{"formula": "MoSiB4", "sg": "P6/mmm", "xc": "MACE-MPA-0 (machine-learned potential)", "stiffness matrix element C44 [GPa]": 1.77, "isotropic Poisson ratio (VRH)": 0.374, "speed of sound (longitudinal, polycrystalline) [km/s]": 7.237, "polycrystalline transverse sound velocity [km/s]": 3.248, "Debye temperature (elastic) [K]": 514.1}
{"formula": "hexagonal AgCuSn", "sg": "#187", "xc": "DFT (PBEsol)", "stiffness matrix element C44 [GPa]": -8.29}
{"formula": "HfGeO4", "sg": "I41/a", "xc": "PET-OMAD-S (machine-learned potential)", "stiffness matrix element C44 [GPa]": 77.75, "maximum zone-centre vibrational frequency of the computational cell [1/cm]": 766.3, "isotropic Poisson ratio (VRH)": 0.318, "speed of sound (longitudinal, polycrystalline) [km/s]": 6.450, "polycrystalline transverse sound velocity [km/s]": 3.334, "Debye temperature (elastic) [K]": 512.1}
{"formula": "rhombohedral SrCuZnGa", "sg": "#160", "xc": "PET-OMat-S (machine-learned potential)", "stiffness matrix element C44 [GPa]": 12.60, "isotropic Poisson ratio (VRH)": 0.284, "speed of sound (longitudinal, polycrystalline) [km/s]": 3.629, "polycrystalline transverse sound velocity [km/s]": 1.991, "Debye temperature (elastic) [K]": 234.6}